{"compound": "Sc₂S₃ (scandium(III) sulfide)", "space_group": "R3̄", "method": "PBEsol", "remark": "without LO-TO splitting", "top optical phonon [cm⁻¹]": 349}
{"compound": "PtRuZnZr", "space_group": "F4̄3m", "method": "PET-OMat-S (machine-learned potential)", "remark": "without LO-TO splitting", "top optical phonon [cm⁻¹]": 197}
{"compound": "Zn2ScPd2", "space_group": "C2/m", "method": "PET-MAD-S 1.6 (machine-learned potential)", "remark": "without LO-TO splitting", "top optical phonon [cm⁻¹]": 223}
{"compound": "GaRhS", "space_group": "Pmn2₁", "system": "ε_[010] = +2%, uniaxial", "method": "PET-MAD-S 1.6 (machine-learned potential)", "remark": "without LO-TO splitting", "top optical phonon [cm⁻¹]": 389}
{"compound": "Mg₂STe", "space_group": "P3m1", "method": "CHGNet 0.3.0 (machine-learned potential)", "remark": "without LO-TO splitting", "top optical phonon [cm⁻¹]": 328}
{"compound": "HgTl2PbBr4", "space_group": "C2/m", "method": "PBEsol", "remark": "without LO-TO splitting", "top optical phonon [cm⁻¹]": 128}
{"compound": "AsCaNaO₄", "space_group": "I4̄", "method": "PBEsol", "remark": "without LO-TO splitting", "top optical phonon [cm⁻¹]": 808}
{"compound": "AlBaNiPd", "space_group": "R3m", "method": "MACE-MPA-0 (machine-learned potential)", "remark": "without LO-TO splitting", "top optical phonon [cm⁻¹]": 276}
{"compound": "La₃S₃Se₂TeTl₃", "space_group": "Cm", "method": "PBEsol", "remark": "without LO-TO splitting", "top optical phonon [cm⁻¹]": 224}
{"compound": "Br₂NbTe₂", "space_group": "P1̄", "system": "(001) biaxial strain, ε∥ = +4.5%, ε⊥ = 0", "method": "rVV10", "remark": "without LO-TO splitting", "top optical phonon [cm⁻¹]": 239}
{"compound": "Cu₂S₃TeV", "space_group": "Cm", "system": "(001) biaxial strain, ε = -0.75%", "method": "r2SCAN+D3(BJ)", "remark": "without LO-TO splitting", "top optical phonon [cm⁻¹]": 477}
{"compound": "AsBi₃Se₆", "space_group": "R3m", "system": "(0001) biaxial strain, ε = +2%", "method": "r2SCAN+D3(BJ)", "remark": "without LO-TO splitting", "top optical phonon [cm⁻¹]": 197}
{"compound": "LaNiBi", "space_group": "F-43m", "system": "+2.4% shear strain between [001] and [110]", "method": "r2SCAN", "remark": "without LO-TO splitting", "top optical phonon [cm⁻¹]": 139}
{"compound": "Ge₂PbSi", "space_group": "C2/m", "method": "r2SCAN", "remark": "without LO-TO splitting", "top optical phonon [cm⁻¹]": 375}
{"compound": "Ca₂MgO₃", "space_group": "P3̄m1", "method": "SG4", "remark": "without LO-TO splitting", "top optical phonon [cm⁻¹]": 554}
{"compound": "B4PAsSb2", "space_group": "R3m", "system": "+1% uniaxial strain along [11-20], other dimensions held", "method": "r2SCAN", "remark": "without LO-TO splitting", "top optical phonon [cm⁻¹]": 754}
{"compound": "Pb₅STe₄", "space_group": "C2/m", "method": "SevenNet-l3i5 (machine-learned potential)", "remark": "without LO-TO splitting", "top optical phonon [cm⁻¹]": 146}
{"compound": "GePdSiZr", "space_group": "Pmn2₁", "method": "PET-MAD-S 1.6 (machine-learned potential)", "remark": "without LO-TO splitting", "top optical phonon [cm⁻¹]": 322}
{"compound": "Br₆PdPt", "space_group": "R3̄", "method": "PBEsol", "remark": "without LO-TO splitting", "top optical phonon [cm⁻¹]": 208}
{"compound": "HfPt₄", "space_group": "I4/m", "system": "at the lattice parameters of VPt₄", "method": "PBEsol", "remark": "without LO-TO splitting", "top optical phonon [cm⁻¹]": 186}
{"compound": "Mo₂Ni₆Ru₃W", "space_group": "C2/m", "method": "PBEsol", "remark": "without LO-TO splitting", "top optical phonon [cm⁻¹]": 260}
{"compound": "La₂RhSe", "space_group": "P4/mmm", "method": "MACE-MPA-0 (machine-learned potential)", "remark": "without LO-TO splitting", "top optical phonon [cm⁻¹]": 152}
{"compound": "Au₂PRbSe₄", "space_group": "I222", "method": "HISS+SOC", "remark": "without LO-TO splitting", "top optical phonon [cm⁻¹]": 459}
{"compound": "NaBi2TaO6", "space_group": "R3", "method": "r2SCAN", "remark": "without LO-TO splitting", "top optical phonon [cm⁻¹]": 732}
{"compound": "Sc2HfIr2", "space_group": "P-3m1", "system": "+2.25% uniaxial strain along [11-20], other dimensions held", "method": "PET-MAD-S 1.6 (machine-learned potential)", "remark": "without LO-TO splitting", "top optical phonon [cm⁻¹]": 242}
{"compound": "As₇B₂Ga₂In₃", "space_group": "R3m", "method": "r2SCAN", "remark": "without LO-TO splitting", "top optical phonon [cm⁻¹]": 632}
{"compound": "AgAsSc₂Se₂", "space_group": "I4̄m2", "system": "at the lattice parameters of AgGa₂AsSe₂", "method": "r2SCAN", "remark": "without LO-TO splitting", "top optical phonon [cm⁻¹]": 342}
{"compound": "MgMoTi₂", "space_group": "P4/mmm", "method": "HSE06", "remark": "without LO-TO splitting", "top optical phonon [cm⁻¹]": 310}
{"compound": "Al₃CoTa₂", "space_group": "R3̄m", "method": "MACE-MPA-0 (machine-learned potential)", "remark": "without LO-TO splitting", "top optical phonon [cm⁻¹]": 456}
{"compound": "As₂MgSn", "space_group": "Pna2₁", "method": "PET-MAD-S 1.6 (machine-learned potential)", "remark": "without LO-TO splitting", "top optical phonon [cm⁻¹]": 293}
{"compound": "CGeSi₆Sn₄", "space_group": "C2", "system": "(001) biaxial strain, ε = +1.2%", "method": "r2SCAN", "remark": "without LO-TO splitting", "top optical phonon [cm⁻¹]": 554}
{"compound": "Al₃N₇Sc₄", "space_group": "R3m", "method": "r2SCAN", "remark": "without LO-TO splitting", "top optical phonon [cm⁻¹]": 762}